reaction Ru(cyclo[C(CH2CH2)CHCHCHCH])(EtCp)* → Ru(EtCp)* + cyclo[C(CH2CH2)CHCHCHCH]* on Al/Ru-terminated RuAl(110) | RPBE//rev-vdW-DF2 (remark: this method puts whole depositions too far uphill; an adsorbate's ring lies on the surface, and has nearly left its metal) | reaction energy (each species adsorbed separately): -0.80 eV
hydroxylated α-cristobalite SiO$_2$(101) (single silanols, 4.9 OH/nm²), reaction O-SiH2(NEt2)* + N2H4 → O-SiH2(NHNH2)* + HNEt2 (co-reactant's ligand exchange; following O-H* + SiH2(NEt2)2 → O-SiH2(NEt2)* + HNEt2; the grafted Si is bonded to one O of the surface), computational cell spanning 1.63 nm^2 | HSE06-D3(BJ)//r2SCAN+rVV10 (remark: not checked against measurements; the by-product is still bonded) | reaction energy (from the separated reactants to the adsorbed products, before desorption): -0.11 eV | desorption energy of the gaseous product: 0.21 eV
H-transfer step from adsorbed CHCHCHCHCHC to the Pt(111) surface, CHCHCHCHCHC* → CHCCHCHCHC* + H* | r2SCAN+rVV10//rev-vdW-DF2 (remark: not checked against measurements) | reaction energy (each species adsorbed separately): -0.04 eV
IrF(ads) → Ir(ads) + F(ads) on N-covered Ir(111) (3.9 N atoms/nm²), periodic surface cell of 1.03 square nanometres | RPBE//rev-vdW-DF2 (remark: this method puts whole depositions too far uphill) | reaction energy (each species adsorbed separately): 1.19 eV
reaction Hf(CH3O)(MeCp)2(CH3)(NH3)* → Hf(CH3O)(MeCp)2(NH3)* + CH3* on Hf/N-terminated HfN(100) | rev-vdW-DF2 (remark: this method puts whole depositions too far uphill) | reaction energy (each species adsorbed separately): 0.29 eV
InGaZnO$_4$ glass, reaction In-O + HF → In-F + H-O of one molecule with one In-O bond, a single bond of length 2.2 Å selected for low TS energy, target In bound to 5 O, departing O bound to 2 Zn plus 2 In at 103°, 104° and 105° from the bond | PBE0-D3(BJ) on r2SCAN+rVV10 geometries (remark: the same calculation in r2SCAN+rVV10 missed its lab check on reaction energies; a learned potential made the glass; other bonds change too; the search is unsure in glasses with a metal; the molecule falls apart with no barrier; includes a lasting rearrangement of the glass) | reaction energy (from the free gas and the empty glass, negative if favourable): -0.96 eV
the reaction Cu(Me-amd)* + H* → Cu* + HMe-amd* on Al/Cu-terminated θ-CuAl2(101), HMe-amd: N,N'-dimethylacetamidine, Me-amd: N,N'-dimethylacetamidinate | r2SCAN+rVV10//rev-vdW-DF2 (remark: this method puts whole depositions too far uphill) | reaction energy (each species adsorbed separately): 0.71 eV
amorphous Si$_{30}$B$_8$O$_{72}$ (borosilicate glass, 4 B : 15 Si), reaction Si-O + H2 → Si-H + H-O of one molecule with one Si-O bond, at one 1.63 Å bond picked for a low transition state and for a low product, with the attacked Si bonded to 4 O, and the leaving O to 1 B and 1 Si at an angle of 137° to the bond | r2SCAN+rVV10 (remark: this method missed its lab check on reaction energies; the glass is a bond-switching model) | reaction energy (from the free gas and the empty glass, negative if favourable): 0.51 eV
the reaction SiH3Cl* → SiH3* + Cl* on Si-terminated C54-TiSi2(111) precovered with 1.7 C6H6 per nm², 1.82 nm² cell | RPBE//rev-vdW-DF2 (remark: not checked against measurements; a pose with a barely broken bond is lower; an adsorbed state may be short-lived) | reaction energy (each species adsorbed separately): -0.26 eV
the reaction SiH3CH3* → CH3* + SiH3* on Si-terminated NiSi2(111) precovered with 5.2 CH3 per nm², 1.15 nm² cell | rev-vdW-DF2 (remark: not checked against measurements) | reaction energy (each species adsorbed separately): -0.38 eV
the reaction AlH2(N(CH3)2)* → AlH(N(CH3)2)* + H* on Al/Cu-terminated η2-CuAl(001) (axes b < c < a) | RPBE//rev-vdW-DF2 (remark: this method puts whole depositions too far uphill) | reaction energy (each species adsorbed separately): 0.15 eV
Si(110), with one H on each top Si atom, etch step (*Si)(*SiH)2SiF + F(g) → (*SiH)2SiF2 + *Si• (F• breaking the Si-Si back bond), 1.25 nm² cell | r2SCAN+rVV10 (remark: not checked against measurements) | reaction energy (from the separated reactants to the product): -3.67 eV